Calculated properties

At the DFT (LDA) level, an arsenic atom occupying a sulfur lattice site in Cd1 S1 in I4̄m2 (biaxial ε∥ = -0.5% on (001), doping level 1/16) shows a calculated widest band gap in the vicinity of the Fermi level of 0.496 eV and a calculated occupied-unoccupied gap of 0.000 eV. Experimentally, undoped Cd1 S1 (phase not stated) has a band gap of 2.42 eV (direct, bulk).